Compound  Case  Functional  Remark  Core-level W 4f7/2 binding energy (from the Fermi level, calibrated to one measured line) [eV]  Core-level W 4f7/2 binding-energy shift (relative to the substrate's own line) [eV]  Initial-state part of the W 4f7/2 shift (relative to the substrate's own line) [eV]  Final-state (screening) part of the W 4f7/2 shift (relative to the substrate's own line) [eV]
adsorbate-free W (110) facet  surface W atom (bonded to 10 W, and to Si of the adsorbate; level with the adsorbate-free surface's top heavy atom) beside intact adsorbed SiH2Cl2, coverage 0.88 per nm²  r2SCAN ΔSCF on r2SCAN+rVV10 geometries  its lab check passed, but had no case like this; at best metastable, as a reacted form is lower  31.20  -0.19  -0.02  -0.17